Calculated properties

amorphous Ga-Zn oxide (Ga:Zn = 5:1), O atom (neighbours Ga at 1.83 Å (which has 4 O), Zn at 1.91 Å (4 O), Ga at 1.91 Å (5 O)), defect-free, quenched sample 3, 1 eV broadening, energy scale calibrated to ZnO's measured peak
functional: LAK with a full core hole on r²SCAN geometries
remark: such values missed their lab check; a learned potential made the glass
O K-edge onset energy (σ = 0.25 Mb): 532.31 eV
O K-edge absorption centroid position in the 528–548 eV window: 538.81 eV
X-ray absorption peak energy E_p (O K edge, 1st of 3 peaks): 533.9 eV
position of the 2nd of 3 oxygen K-edge absorption peaks: 541.1 eV
O K-edge XANES peak position (peak 3 of 3): 544.1 eV

SiH3/RhSi(011) (MnP-type, b < a < c setting, Si-terminated) with 15.2 Si/nm² preadsorbed, 1.58 nm² of surface per periodic cell
functional: optB88-vdW//rev-vdW-DF2
remark: the same calculation in rev-vdW-DF2 missed its lab check on clean surfaces
E_f (vs. SiH4(g), H2(g)): -0.73 eV

IGZO (InGaZnO4) [P2/m, No. 10], Li_Zn-Sn_Ga, Ga and Zn ordered in rows, charge +1, spin 1/2, about C1 symmetry, nucleus: Zn with 4 O at 1.92 to 1.97 Å, 2.57 Å from the atom with the most spin
functional: DD-PBE0 on HSE06 geometries
eQV_zz/h (⁶⁷Zn): -8.22 MHz
Voronoi spin population of the atom: 0.007 electrons

RuF5* dissociation to RuF4* + F* on Zn/Ru(0001) with 15.7 Zn atoms/nm², 1.02 nm² of surface per periodic cell
functional: rev-vdW-DF2
remark: this method missed its lab check on clean surfaces' barriers; an adsorbed state may be short-lived; it may split as it lands
E_TS − E_IS, with the adsorbed reactant as initial state: 0.18 eV

Zn+Hf co-substituted rocksalt Al0.75Sc0.25N (cation-site fractions: 8.33% Zn, 8.33% Hf), unstressed, disorder represented by a single Al28Sc12Hf4Zn4N48 quasirandom cell
functional: r²SCAN+rVV10
effective coordination number of hafnium: 5.9
average bond length of Hf: 2.154 Å
effective coordination number of nitrogen: 5.7
average bond length of N: 2.106 Å

zirconium at the coincidence-site-lattice interface between copper (111) and tantalum-terminated rock-salt TaN(111), most open Cu site, solute density 1/0.72 nm⁻², coincidence cell 13:9, twist 13.9°, ε(TaN) = -2.3%, -2.3%
functional: r2SCAN meta-GGA
remark: not checked against measurements; an idealized interface, with no sites tried inside the TaN; the partner has distorted
solute segregation energy, referenced to a substitutional site in bulk Cu (negative values favour segregation): -0.29 eV

bixbyite indium oxide [Ia-3, No. 206], Zr_In-O_i, charge 0, spin 1/2, on the In site with 6 O at a mean 2.19 Å, about C1 symmetry, nucleus: O with 1 Zr at 2.08 Å, 1 O at 2.09 Å and 2 In at 2.09 to 2.19 Å, 2.09 Å from the atom with the most spin
functional: r²SCAN on HSE06 geometries
remark: this charge is never the stable one; in a test radical the isotropic part was over 25% off the all-electron value
¹⁷O isotropic hyperfine coupling constant: -91.6 MHz
anisotropic part b of the ¹⁷O hyperfine interaction (A∥ = a_iso + 2b): -64.7 MHz

O vacancy close to the interface between Al2O3 and 4H-SiC(0001), 0.8 Å into the amorphous Al2O3 from interface 1, the Si face, (0001), of 4H-SiC against Al2O3, total charge +2, reaction: H in the O vacancy + H on a nearby anion → the vacancy + H2
functional: HSE06 hybrid DFT
remark: one path at one site in one model; not checked against measurements
barrier for the forward reaction: 0.83 eV
backward barrier: 0.36 eV
energy of reaction (final minus initial state): 0.47 eV